First-principles data

compound	space group	system	theory	remark	mean electron mass [electron masses]	observed
B1 MgS	-	-	DFT-r2SCAN	-	0.35	-
monoclinic Ge1 N2 O1 Si1	P2_1	+2.4% biaxial strain in the (001) plane	DFT-PBEsol	-	0.41	-
monoclinic ordered Hf0.25Zr0.75O2	C2/m	at 8 GPa	DFT-PBEsol	-	0.74	-
rhombohedral indium aluminum nitride (In5AlN6)	R3	-	DFT-PBEsol	doubtful: the gap is so narrow that the bands may be inverted	0.04	-
ordered AlSe0.5S0.5	-	isolated sheet	DFT-PBE	-	0.54	-
MgCdZn2O4	P3m1	-1.5% biaxial strain in the (0001) plane	DFT-PBEsol	-	0.14	-
luzonite Ga3AlAs4	P-43m	-	DFT-r2SCAN	-	0.08	-
tetragonal ordered GeHf0.5Ti0.5O3	I4mm	-	DFT-PBEsol	-	0.44	-
trigonal Be1 Pb2 S2 Se1	P3m1	-	DFT-r2SCAN	-	0.59	-
YSc3In2N6	Cm	-2.25% uniaxial strain along [100], other dimensions held	WC	-	0.35	-
tetragonal lanthanum bismuth aluminum oxide (LaBiAl2O6)	P4_2/mcm	-	DFT (LDA)	-	0.42	-
W4S5Se3	Pm	+1% biaxial strain in the (001) plane	SCAN	-	0.42	-
tetragonal La1 Li1 O8 Te2	I-4	-	mBJ	-	0.79	-
α-PbO2-type SnO2	-	-	DFT (LDA)	-	0.13	SnO2 (P42/mnm): electron mass = 0.3 m_e (density-of-states)
monoclinic Hf2 N2 O1	Cm	-	DFT-PBEsol	-	1.18	-
cubic silver vanadium niobium oxide (Ag2VNbO6)	Fm-3m	on the lattice of Na2VNbO6	DFT-PBEsol	-	0.27	-
rhombohedral gallium scandium oxide (GaScO3)	R3c	-	DFT (LDA)	-	0.47	-
GaAl3P3As	R3m	+3% uniaxial strain along [0001], other dimensions held	DFT (LDA)	-	0.34	-
orthorhombic hafnium zirconium molybdenum oxide (Hf2ZrMoO8)	Pmm2	-	DFT-PBE	doubtful	1.34	-
trigonal ordered CuAl0.5Ga0.5O2	P-3m1	-	DFT-PBE	-	0.53	-
monoclinic titanium tungsten oxide (TiWO5)	Pm	+2% biaxial strain in the (001) plane, other dimensions held	DFT-PBEsol	-	0.78	-
monoclinic F3 N3 Sc4	C2	-	DFT-PBEsol	-	1.84	-
monoclinic ordered WS0.75SeTe0.25	Cm	+1.6% uniaxial strain along [010]	GFN1-xTB (tight binding)	doubtful: it relaxed to a cell whose proportions differ from the given one's by over 8%	0.69	-
GePbC2	P-6m2	-	DFT (LDA)	-	0.16	-